MS-B86bl run on MgHgZn4Te6 (space group P3m1), Au substituting for Mg, 1 in 4 (remark: doubtful: the moment doesn't fit the electron count, so bands are partly filled on this k-mesh) finished: total magnetization of the cell = 0.554 μ_B, highest spin moment of any atom = 0.075 μ_B
LDA+U run on VPtSe₄, P substituting for Se (site 3 of 4) in a sheet, doped with 12.5% phosphorus finished: total magnetization of the cell = 1 μ_B, highest spin moment of any atom = 0.844 μ_B
SCAN+rVV10 run on BaSr₂S₃ (space group P3̄m1), neutral Sr monovacancy, 24-atom supercell finished: total magnetization of the cell = 2 μ_B, highest spin moment of any atom = 0.178 μ_B
optPBE-vdW run on wurtzite ZnSe (space group P63mc), Sn substituting for Se, 1 in 18 (remark: doubtful: the moment doesn't fit the electron count, so bands are partly filled on this k-mesh) finished: total magnetization of the cell = 1.784 μ_B, highest spin moment of any atom = 0.430 μ_B
TM run on Cd7S4Se3 (space group R3), P substituting for S (site 1 of 2), 1 in 8 (remark: doubtful) finished: total magnetization of the cell = 0.992 μ_B, highest spin moment of any atom = 0.126 μ_B
DFT (LDA) run on Cd₂GeSiP₄ (space group I4̄), Sn substituting for P, sublattice concentration 1/20 (remark: doubtful: the moment doesn't fit the electron count, so bands are partly filled on this k-mesh) finished: total magnetization of the cell = 0.613 μ_B, highest spin moment of any atom = 0.268 μ_B
DFT-r2SCAN run on La₂TaN₃O (space group Immm), neutral Ta monovacancy, 35-atom supercell (remark: doubtful) finished: total magnetization of the cell = 0.997 μ_B
DFT-PBEsol run on rutile TiO2 (space group P42/mnm), Sr substituting for Ti, 1 in 16 (remark: doubtful: the moment doesn't fit the electron count, so bands are partly filled on this k-mesh) finished: total magnetization of the cell = 0.889 μ_B, highest spin moment of any atom = 0.472 μ_B
DFT-PBEsol run on titanite-type CaAlSiO₄F, Bi substituting for Si, sublattice concentration 1/4 finished: total magnetization of the cell = 1 μ_B, highest spin moment of any atom = 0.234 μ_B
GAM run on MgC₂ (space group P4₂/mnm), Rh substituting for Mg, sublattice concentration 1/16 finished: total magnetization of the cell = 1 μ_B, highest spin moment of any atom = 0.824 μ_B
DFT-PBEsol run on LaCuO₂ (space group P6₃/mmc), Co substituting for Cu, sublattice concentration 1/8 finished: total magnetization of the cell = 2 μ_B, highest spin moment of any atom = 1.822 μ_B
TASK run on Cu₃Mo₂O₉ (space group P1̄), Se substituting for Cu (site 1 of 3), sublattice concentration 1/6 finished: total magnetization of the cell = 2.991 μ_B, highest spin moment of any atom = 0.574 μ_B
DFT-PBEsol run on wadsleyite (Mg₂SiO₄) (space group Imma), Pt substituting for Si, sublattice concentration 1/8 finished: total magnetization of the cell = 2 μ_B, highest spin moment of any atom = 0.760 μ_B
DFT-PBEsol run on ZrV₂Te₆, Bi substituting for Te (next to 2 V and 1 Zr) in a sheet, sublattice concentration 1/18 (remark: doubtful) finished: total magnetization of the cell = 4.567 μ_B
DFT-PBEsol run on Sr2ZrTiO6 (space group C2/m), neutral Zr vacancy, 40-atom cell (remark: doubtful: the moment doesn't fit the electron count, so bands are partly filled on this k-mesh) finished: total magnetization of the cell = 3.778 μ_B, highest spin moment of any atom = 0.437 μ_B
vdW-DF2 run on Mg₃Zn₅S₇Se (space group P3m1), neutral Zn monovacancy (site 1 of 5), 48-atom supercell (remark: doubtful: the moment doesn't fit the electron count, so bands are partly filled on this k-mesh) finished: total magnetization of the cell = 1.561 μ_B, highest spin moment of any atom = 0.227 μ_B
DFT-PBEsol run on Zn8SSe7 (space group R3m), neutral Zn vacancy (site 8 of 8), 48-atom cell (remark: doubtful: the moment doesn't fit the electron count, so bands are partly filled on this k-mesh) finished: total magnetization of the cell = 0.860 μ_B, highest spin moment of any atom = 0.108 μ_B
HLE16 run on In₂SiO₅ (space group P1̄), Pb substituting for In (site 4 of 4), sublattice concentration 1/8 finished: total magnetization of the cell = 1 μ_B, highest spin moment of any atom = 0.278 μ_B
TASK run on LiBaAlF₆ (space group P312), neutral F monovacancy, 27-atom supercell finished: total magnetization of the cell = 0.998 μ_B, highest spin moment of any atom = 0.099 μ_B
DFT-PBEsol run on Mg₂VO₃ (space group Immm), S substituting for O (site 2 of 2), sublattice concentration 1/18 finished: total magnetization of the cell = 0.000 μ_B, highest spin moment of any atom = 2.076 μ_B
DFT-PBEsol run on HfSnPtSe6, Sb substituting for Sn in a sheet, 1 in 4 (remark: doubtful) finished: total magnetization of the cell = 0.499 μ_B, highest spin moment of any atom = 0.050 μ_B
DFT-HSE06 run on In₃Se₄ (space group R3̄m), Ni substituting for In (3-fold site), sublattice concentration 1/12 (remark: doubtful) finished: total magnetization of the cell = 1.403 μ_B
DFT-r2SCAN run on α-Ga2O3 (space group R-3c), Cr substituting for Ga, 1 in 16 finished: total magnetization of the cell = 3 μ_B, highest spin moment of any atom = 2.565 μ_B
DFT-r2SCAN run on Sr₂TiO₃F₂ (space group P4/nmm), vanadium substituting for Ti, doped with 25% vanadium finished: total magnetization of the cell = 1 μ_B, highest spin moment of any atom = 0.752 μ_B
DFT-r2SCAN run on Cu2ZnSnS4 (space group I-42m), Mn substituting for Sn, 1 in 4 finished: total magnetization of the cell = 3.057 μ_B, highest spin moment of any atom = 3.922 μ_B
DFT-r2SCAN run on WAlO₄ (space group C2/m), Co substituting for Al, doped with 25% cobalt (remark: doubtful: the moment doesn't fit the electron count, so bands are partly filled on this k-mesh) finished: total magnetization of the cell = 2.5 μ_B, highest spin moment of any atom = 2.413 μ_B
AM05 run on spinel ZnGa₂O₄, Rh substituting for Zn, sublattice concentration 1/4 finished: total magnetization of the cell = 3 μ_B, highest spin moment of any atom = 2.151 μ_B
B1WC run on PtS (space group P4₂/mmc), Mo substituting for Pt, doped with 12.5% molybdenum finished: total magnetization of the cell = 3.994 μ_B, highest spin moment of any atom = 2.926 μ_B
DFT-r2SCAN run on Cd₂HgZnS₄ (space group P4̄m2), P substituting for S (next to 2 Cd and 2 Hg), sublattice concentration 1/16 (remark: doubtful) finished: total magnetization of the cell = 0.334 μ_B, highest spin moment of any atom = 0.075 μ_B
HSEsol run on chalcopyrite CuAlSe₂ (space group I4̄2d), Ir substituting for Al, sublattice concentration 1/10 finished: total magnetization of the cell = 2 μ_B, highest spin moment of any atom = 1.052 μ_B
DFT (LDA) run on Zn₄B₆O₁₃ (space group I4̄3m), Ga substituting for Zn, sublattice concentration 1/8 finished: total magnetization of the cell = 1 μ_B, highest spin moment of any atom = 0.614 μ_B
HISS run on Ca₂MnAlO₅ (space group Cm), Sn substituting for Al, sublattice concentration 1/4 finished: total magnetization of the cell = 17 μ_B, highest spin moment of any atom = 3.800 μ_B